DFT results

| formula | case | method | remark | result |
|---|---|---|---|---|
| rearranged form of amorphous InGaZnO4 with OH, then modified (OH replaced by Cl: 3.4 per nm²) | recoil ejection of InCl from the surface, kick along the outward normal to the group InCl as a whole, which has 4 In-O bonds to the surface and whose In lies 1.89 Å below the highest atom, 1.16 nm² cell at 0 K | r2SCAN meta-GGA | not checked against measurements; a learned potential made the glass | frozen-geometry removal energy E_rem of neutral InCl 8.07 eV |
| initially bare Al(111), then modified (added Cl: 1.2 per nm²) | recoil ejection of Cl from the surface, kick along the outward normal to the Cl atom, which has 1 Cl-Al bond to the surface and is outermost, 0.83 nm² cell at 0 K | r2SCAN+rVV10 on r2SCAN geometries | the same calculation in r2SCAN missed its lab check on differences between elements' cohesive energies | frozen-geometry removal energy E_rem of neutral Cl 3.63 eV |
| initially bare monoclinic HfO2(-111), then modified (O replaced by 2 Cl: 1.5 per nm²) | recoil ejection of HfCl from the surface, kick along the outward normal to the group HfCl as a whole with ligands that it shared with its neighbours, which has 6 Hf-O, 1 Hf-Cl and 1 Cl-Hf bonds to the surface and whose Hf lies 2.49 Å below the highest atom, 1.31 nm² cell at 0 K | PBEsol on r2SCAN geometries | not checked against measurements | frozen-geometry removal energy E_rem of neutral HfCl 21.46 eV |
| initially bare cubic TaN(100), then modified (N replaced by O: 5.2 per nm²) | recoil ejection of N from the surface, N atom 2.38 Å below the topmost atom, with 4 N-Ta bonds to the surface, recoil along the outward surface normal, 0.77 nm² cell, 0 K | RPBE on r2SCAN geometries | not checked against measurements | frozen-geometry removal energy E_rem of neutral N 8.09 eV |
| pristine Si(100) in the p(2×2) buckled-dimer reconstruction after an uptake of 3.4 HBr nm⁻² | recoil ejection of SiBr from the surface, COM kick to SiBr along the outward normal, 3 Si-Si bonds to slab, group's Si at depth 2.07 Å from topmost atom, A_cell = 1.18 nm², T = 0 K | PBEsol on r2SCAN geometries | the same calculation in r2SCAN missed its lab check on differences between elements' cohesive energies | frozen-geometry removal energy E_rem of neutral SiBr 6.41 eV |
| bare Cu(100) | recoil ejection of Cu from the surface, kick 50° from the outward normal at a random open azimuth to the Cu atom, which has 8 Cu-Cu bonds to the surface and is outermost, 1.01 nm² cell at 0 K | PBEsol on r2SCAN geometries | the same calculation in r2SCAN missed its lab check on differences between elements' cohesive energies | frozen-geometry removal energy E_rem of neutral Cu 4.76 eV |
| Si0.5Ge0.5(100)-(2×1) with one H on each dimer atom, then O added at 0.8 per nm² | recoil ejection of SiH from the surface, kick along the outward normal to the group SiH as a whole, which has 1 Si-Si, 1 Si-Ge and 1 Si-O bonds to the surface and whose Si lies 1.38 Å below the highest atom, 1.22 nm² cell at 0 K | r2SCAN+rVV10 on r2SCAN geometries | not checked against measurements | frozen-geometry removal energy E_rem of neutral SiH 8.40 eV |
| bare Ru(10-10) surface | recoil ejection of Ru from the surface, Ru in the outermost position with 8 Ru–Ru bonds to the surface, given a kick 50° off the outward normal in a randomly chosen open azimuth, supercell area 0.92 nm², 0 K | RPBE on r2SCAN geometries | the same calculation in r2SCAN missed its lab check on differences between elements' cohesive energies | frozen-geometry removal energy E_rem of neutral Ru 7.13 eV |
| α-quartz SiO2(0001) with 9.7 geminal silanols per nm² after addition of 4.2 HCl per nm² | recoil ejection of H2O from the surface, whole H2O group kicked along the outward surface normal, 1 O–Si bond to the surface, group's O atom 3.30 Å below the topmost atom, 1.44 nm² cell, 0 K | PBEsol on r2SCAN geometries | not checked against measurements | frozen-geometry removal energy E_rem of neutral H2O 4.38 eV |
| (0001)-oriented 4H-SiC surface bearing one H per top Si atom | recoil ejection of C from the surface, C atom 2.10 Å below the topmost atom, with 4 C-Si bonds to the surface, recoil along the outward surface normal, 0.98 nm² cell, 0 K | PBEsol on r2SCAN geometries | not checked against measurements | frozen-geometry removal energy E_rem of neutral C 13.35 eV |
| clean AlN(10-10) surface | recoil ejection of Al from the surface, recoil of an Al lying 0.21 Å below the topmost atom (3 Al-N bonds to the surface) at 25° to the outward normal, random open azimuth, 0.93 nm² supercell at 0 K | r2SCAN meta-GGA | not checked against measurements | frozen-geometry removal energy E_rem of neutral Al 11.73 eV |
| initially clean W(110) surface with O at a coverage of 14.2 × 10¹⁴ cm⁻² | recoil ejection of O from the surface, O recoil perpendicular to and away from the surface, outermost site, 3 O–W surface bonds, cell area 0.85 nm², 0 K | r2SCAN meta-GGA | this method missed its lab check on differences between elements' cohesive energies | frozen-geometry removal energy E_rem of neutral O 6.76 eV |
| initially clean Mo(110) surface with H at a coverage of 10.7 × 10¹⁴ cm⁻² | recoil ejection of MoH from the surface, MoH kicked as a unit along the outward surface normal, shared ligands included, bound by 10 Mo-Mo, 2 Mo-H and 2 H-Mo bonds, Mo 1.06 Å below the topmost atom, 0.84 nm² supercell, T = 0 K | r2SCAN meta-GGA | this method missed its lab check on differences between elements' cohesive energies | frozen-geometry removal energy E_rem of neutral MoH 8.62 eV |